First-principles data

Sc5Se4S (space group I4/m)
functional: r2SCAN+SOC
formation energy from the elements: -1.89 eV atom⁻¹